Simulation summary

Zn₄PbGeO₈ [F4̄3m, #216]; DFT (PBEsol); formation enthalpy: -1.37 eV per atom
ordered HgSe₀.₇₅Te₀.₂₅ [R3m, #160], (112̄0) plane strained biaxially by -2.4%; hybrid DFT (HSE06); volume: 30.1 Å³ per atom